With r2SCAN+rVV10, we obtain for a free-standing HfO2 slab (parent phase: polar orthorhombic Pca21, orientation: (011), cation layers: 8) (polar axis [001], coverage of 4 H2O per 37 Å² on each face, with 1 H⁺ per 37 Å² shifted from the positive face to the negative face) (remark: not checked against measurements) a cation layer 7 effective coordination number (layers numbered from the +P face) of 6.8 and a cation layer 8 effective coordination number (layers numbered from the +P face) of 6.6.
With r2SCAN+rVV10, we obtain for a free-standing Hf0.5Zr0.5O2 slab (parent phase: polar orthorhombic Pca21, orientation: (101), cation layers: 8) (polar axis c, Hf and Zr in alternate planes, at -3% biaxial strain, bare, faces named by its polarization as cut) (remark: not checked against measurements; the film left that phase as it relaxed, and what it became depends on the search) a cation layer 7 effective coordination number (layers numbered from the +P face) of 6.2 and a cation layer 8 effective coordination number (layers numbered from the +P face) of 4.7.
Calculations on a free-standing ZrO2 slab (parent phase: polar orthorhombic Pca21, orientation: (111), cation layers: 8) (polar c axis, optimized in-plane lattice constants, as-cut surface areas used, unpassivated) with r2SCAN+rVV10 (remark: not checked against measurements) yield a cation layer 7 effective coordination number (layers numbered from the +P face) of 6.6 and a cation layer 8 effective coordination number (layers numbered from the +P face) of 5.6.